Calculated properties

Within transition-state theory on rev-vdW-DF2//r2SCAN+rVV10, the reaction Si-O-H* + AlMe3 → Si-O-AlMe2* + CH4 (next cycle's ligand exchange; following O-H* + SiCl4 → O-SiCl3* + HCl and then O-SiCl3* + H2O → O-SiCl2(OH)* + HCl and then O-SiCl2(OH)* + H2O → O-SiCl(OH)2* + HCl and then O-SiCl(OH)2* + H2O → O-Si(OH)3* + HCl; the grafted Si is bonded to one O of the surface) on α-cristobalite SiO2(101) with a single-silanol surface concentration of 4.9 × 10¹⁴ cm⁻² (simulation box cross-sectional area: 1.63 nm2) (remark: r2SCAN+rVV10 missed its lab check on barriers) is found to have a log10 of the rate constant of crossing the barrier in s⁻¹ (from the adsorbed state, 100 °C) of 7.8, a log10 of the rate constant of crossing the barrier in s⁻¹ (from the adsorbed state, 200 °C) of 8.9, a log10 of the rate constant of crossing the barrier in s⁻¹ (from the adsorbed state, 300 °C) of 9.7 and a log10 of the rate constant of crossing the barrier in s⁻¹ (from the adsorbed state, 400 °C) of 10.2.
The etch step (*Ge)Ge(OH)3 + H2O(g) + NH3(g) → *GeH + Ge(OH)4(g) + NH3(g) (H2O breaking the last Ge-Ge back bond, with NH3 as the proton's relay; once the site has reacted with 2 H2O) on Ge(100)-(2×1), with one H on each dimer atom (1.28 nm² cell) was studied in transition-state theory on RPBE//r2SCAN+rVV10 (remark: r2SCAN+rVV10 missed its lab check on barriers; this method's largest rise lies between other states), where its log10 of the rate constant of crossing the barrier in s⁻¹ (from the adsorbed state, 25 °C) equals 5.3, its log10 of the rate constant of crossing the barrier in s⁻¹ (from the adsorbed state, 250 °C) equals 9.0 and its log10 of the rate constant of crossing the barrier in s⁻¹ (from the adsorbed state, 600 °C) equals 11.1.
Within transition-state theory on rev-vdW-DF2//r2SCAN+rVV10, the etch step (*N)SnF3 + HF(g) → *NH + SnF4(g) (HF breaking the last Sn-N back bond; once the site has reacted with 2 HF; Sn in place of the reacting Si atom; the site also has a dative bond to *NH; the site also has a dative bond to *NH2) on (0001) surface of β-Si3N4 terminated by NH2 (6.0 nm⁻²) and NH (6.0 nm⁻²) (simulation box with 1.50 nm² in-plane area) (remark: r2SCAN+rVV10 missed its lab check on barriers; the products lie above the transition state) is found to have a log10 of the rate constant of crossing the barrier in s⁻¹ (from the adsorbed state, 25 °C) of -8.8, a log10 of the rate constant of crossing the barrier in s⁻¹ (from the adsorbed state, 250 °C) of 0.4 and a log10 of the rate constant of crossing the barrier in s⁻¹ (from the adsorbed state, 600 °C) of 5.3.
The etch step *WCl2 + *Cl → WCl3(g) (the W is an adatom, and takes Cl from the terrace) on W(110) with a terrace Cl coverage of 0.9 nm⁻² (periodic surface cell, 1.13 nm² in area) was studied in transition-state theory on r2SCAN+rVV10 (remark: not checked against measurements; a higher saddle may lie on the way; the products lie above the transition state), where its log10 of the rate constant of crossing the barrier in s⁻¹ (25 °C) equals -11.0, its log10 of the rate constant of crossing the barrier in s⁻¹ (250 °C) equals -0.6 and its log10 of the rate constant of crossing the barrier in s⁻¹ (600 °C) equals 4.9.
Within transition-state theory on HSE06-D3(BJ)//r2SCAN+rVV10, the reaction O-H* + ZnEt2 → O-ZnEt* + C2H6 (first ligand exchange) on Si0.5Ge0.5(100) with OH-terminated Si and H-terminated Ge on every dimer, on alternate sides of the row (slab model with a 1.22 nm² lateral cell) (remark: r2SCAN+rVV10 missed its lab check on barriers; one random arrangement of the alloy) is found to have a log10 of the rate constant of crossing the barrier in s⁻¹ (from the adsorbed state, 300 °C) of 6.2 and a log10 of the rate constant of crossing the barrier in s⁻¹ (from the adsorbed state, 400 °C) of 7.2.
Within transition-state theory on HSE06-D3(BJ)//r2SCAN+rVV10, the reaction O-H* + ZrI4 → O-ZrI3* + HI (first ligand exchange) on hydroxylated m-HfO2(-111) surface with 2.3 nm⁻² terminal and 2.3 nm⁻² bridging OH (simulation box cross-sectional area: 1.31 nm2) (remark: r2SCAN+rVV10 missed its lab check on barriers; other bonds change too) is found to have a log10 of the rate constant of crossing the barrier in s⁻¹ (from the start of the path, 100 °C) of -3.3, a log10 of the rate constant of crossing the barrier in s⁻¹ (from the start of the path, 200 °C) of 0.0, a log10 of the rate constant of crossing the barrier in s⁻¹ (from the start of the path, 300 °C) of 2.1 and a log10 of the rate constant of crossing the barrier in s⁻¹ (from the start of the path, 400 °C) of 3.7.
The reaction O-H* + Al(OMe)3 → O-Al(OMe)2* + MeOH (first ligand exchange) on α-Al2O3(0001) bearing 15.3 bridging OH per nm² (hydroxylated) (simulation box cross-sectional area: 1.37 nm2) was studied in transition-state theory on HSE06-D3(BJ)//r2SCAN+rVV10 (remark: r2SCAN+rVV10 missed its lab check on barriers; the products lie above the transition state), where its log10 of the rate constant of crossing the barrier in s⁻¹ (from the adsorbed state, 100 °C) equals 9.4, its log10 of the rate constant of crossing the barrier in s⁻¹ (from the adsorbed state, 200 °C) equals 10.2, its log10 of the rate constant of crossing the barrier in s⁻¹ (from the adsorbed state, 300 °C) equals 10.7 and its log10 of the rate constant of crossing the barrier in s⁻¹ (from the adsorbed state, 400 °C) equals 11.0.
The reaction O-SnI3* + H2O → O-SnI2(OH)* + HI (co-reactant's ligand exchange; following O-H* + SnI4 → O-SnI3* + HI; the grafted Sn is bonded to one O and one OH of the surface) on hydroxylated bixbyite In2O3(111), with 3.4 bridging OH per nm² (1.78 nm² cell) was studied in transition-state theory on RPBE//r2SCAN+rVV10 (remark: r2SCAN+rVV10 missed its lab check on barriers; a higher saddle may lie on the way; a lower path may exist; the barrier may be largely the molecule's release from another site), where its log10 of the rate constant of crossing the barrier in s⁻¹ (from the adsorbed state, 400 °C) equals 4.0.
Within transition-state theory on r2SCAN+rVV10, the ligand transfer F* + SnCl4 → Cl* + SnFCl3, which hands Cl to a top Zn atom (originally bonded to 5 F) on ZnF2 (110) surface (periodic surface cell, 1.65 nm² in area) (remark: this method missed its lab check on barriers; a higher saddle may lie on the way; the products lie above the transition state) is found to have a log10 of the rate constant of crossing the barrier in s⁻¹ (from the adsorbed state, 150 °C) of 9.7, a log10 of the rate constant of crossing the barrier in s⁻¹ (from the adsorbed state, 250 °C) of 10.1 and a log10 of the rate constant of crossing the barrier in s⁻¹ (from the adsorbed state, 350 °C) of 10.4.
Within transition-state theory on HSE06-D3(BJ)//r2SCAN+rVV10, the ligand transfer O* + SiF4 → O-SiF3* + F*, which hands F to a top Zn atom (originally bonded to 3 O) on clean (10-10)-oriented slab of wurtzite ZnO (periodic surface cell, 1.34 nm² in area) (remark: not checked against measurements; a higher saddle may lie on the way; the saddle covers only a later part of the step) is found to have a log10 of the rate constant of crossing the barrier in s⁻¹ (from the adsorbed state, 150 °C) of 6.6, a log10 of the rate constant of crossing the barrier in s⁻¹ (from the adsorbed state, 250 °C) of 7.8 and a log10 of the rate constant of crossing the barrier in s⁻¹ (from the adsorbed state, 350 °C) of 8.7.
The etch step OH(g) → OH (on the site's own Si and its neighbour Si), with the surface's Si-Si parted (the first reaction of OH• near the Si-Si back bond of (*Si)(*SiH)2Si(OH)) on Si(110) with every top Si atom bearing a single H (periodic surface cell, 1.25 nm² in area) was studied in transition-state theory on r2SCAN+rVV10 (remark: this method missed its lab check on barriers; a barrierless path may exist; a lower path may exist; another bond may react more easily; semilocal DFT tends to lower or remove radicals' barriers), where its log10 of the rate constant of crossing the barrier in s⁻¹ (from the start of the path, 25 °C) equals 10.8, its log10 of the rate constant of crossing the barrier in s⁻¹ (from the start of the path, 250 °C) equals 11.6 and its log10 of the rate constant of crossing the barrier in s⁻¹ (from the start of the path, 600 °C) equals 12.0.
The reaction N2H4 → NH2* + NH2* (dissociative adsorption) on unpassivated Pd(111) surface (slab model with a 1.05 nm² lateral cell) was studied in transition-state theory on RPBE//r2SCAN+rVV10 (remark: r2SCAN+rVV10 missed its lab check on barriers; its electronic state is in doubt), where its log10 of the rate constant of crossing the barrier in s⁻¹ (from the adsorbed state, 100 °C) equals 0.8, its log10 of the rate constant of crossing the barrier in s⁻¹ (from the adsorbed state, 200 °C) equals 3.3, its log10 of the rate constant of crossing the barrier in s⁻¹ (from the adsorbed state, 300 °C) equals 5.0 and its log10 of the rate constant of crossing the barrier in s⁻¹ (from the adsorbed state, 400 °C) equals 6.2.
The reaction Al(CH3)2* → AlCH3* + CH3* (decomposition of an adsorbed fragment; the group's CH3 moves to a surface In atom that is three or more bonds from its site, and its Al atom bonds to a surface N atom that is two bonds from its site) at two bonded surface atoms (In-H and N-Al(CH3)2) on otherwise clean InN(10-10) surface (slab model with a 1.61 nm² lateral cell) was studied in transition-state theory on HSE06-D3(BJ)//r2SCAN+rVV10 (remark: r2SCAN+rVV10 missed its lab check on barriers), where its log10 of the rate constant of crossing the barrier in s⁻¹ (from an intermediate, 400 °C) equals 11.6, its log10 of the rate constant of crossing the barrier in s⁻¹ (from an intermediate, 550 °C) equals 11.8 and its log10 of the rate constant of crossing the barrier in s⁻¹ (from an intermediate, 700 °C) equals 11.9.
Within transition-state theory on rev-vdW-DF2//r2SCAN+rVV10, the reaction Te(C2H5)2(g) → TeC2H5* + C2H5* (dissociative adsorption; TeC2H5 goes to the Ga atom and C2H5 to the As atom) at two bonded surface atoms (bare Ga and bare As) on bare GaAs(110) (slab model with a 1.35 nm² lateral cell) (remark: r2SCAN+rVV10 missed its lab check on barriers) is found to have a log10 of the rate constant of crossing the barrier in s⁻¹ (from the adsorbed state, 400 °C) of 1.0, a log10 of the rate constant of crossing the barrier in s⁻¹ (from the adsorbed state, 550 °C) of 3.3 and a log10 of the rate constant of crossing the barrier in s⁻¹ (from the adsorbed state, 700 °C) of 4.9.
Within transition-state theory on rev-vdW-DF2//r2SCAN+rVV10, the reaction N-H* + AlH3(NEtMe2) → N-AlH2(NEtMe2)* + H2 (first ligand exchange) on (10-10)-oriented AlN functionalized with a single NH2 at every surface Al site and a single H at every surface N site (simulation box cross-sectional area: 0.93 nm2) (remark: r2SCAN+rVV10 missed its lab check on barriers; a higher saddle may lie on the way) is found to have a log10 of the rate constant of crossing the barrier in s⁻¹ (from the adsorbed state, 100 °C) of 2.9, a log10 of the rate constant of crossing the barrier in s⁻¹ (from the adsorbed state, 200 °C) of 5.0, a log10 of the rate constant of crossing the barrier in s⁻¹ (from the adsorbed state, 300 °C) of 6.4 and a log10 of the rate constant of crossing the barrier in s⁻¹ (from the adsorbed state, 400 °C) of 7.3.
Within transition-state theory on r2SCAN+rVV10, the reaction Cl* + H* → HCl(g) (recombinative desorption) at facing atoms of two dimer rows (Ge-Cl and Sn-H) on otherwise clean Ge(001)-2×1 (2.56 nm² cell) (remark: this method missed its lab check on barriers; the products lie above the transition state) is found to have a log10 of the rate constant of crossing the barrier in s⁻¹ (300 °C) of 4.2, a log10 of the rate constant of crossing the barrier in s⁻¹ (400 °C) of 5.5 and a log10 of the rate constant of crossing the barrier in s⁻¹ (500 °C) of 6.5.